Computed values

According to DD-r2SCAN, Ti on Hf's site next to interstitial H in monoclinic HfO2 (P21/c) (net spin 0 μB at charge -1 and 1 μB at charge -2, in a metastable form at charge -1) (remark: one charge is never the lowest (negative U); the pair isn't bound at some charges; the host also self-traps holes; such values missed their lab check) has an emission linewidth at 0 K for hole capture by the -2 charge state of 0.56 eV.
At the HSE06 level, interstitial O near the interface of Al2O3 on cation-terminated In0.5Ga0.5As(001) (0.7 Å into the In0.5Ga0.5As from interface 2, the lower cation-terminated (001) face of In0.5Ga0.5As against Al2O3, bonded to 1 Al + 1 Ga + 1 In at charge 0, bonded to 1 Al + 1 Ga at charge -2) (remark: one site in one model; a metastable level; the defect moves or rebonds away from this site; not converged with the cell's size; this method missed its lab check) shows a thermodynamic charge transition level ε(-1/-2) referenced to the In0.5Ga0.5As valence band maximum of 0.24 eV, a conduction band minimum of In0.5Ga0.5As minus the (-1/-2) charge transition level of 0.28 eV, a defect level (-1/-2) above E_V of a-Al2O3 of 2.21 eV and a (-1/-2) charge transition level below the CBM of amorphous Al2O3 of 3.23 eV.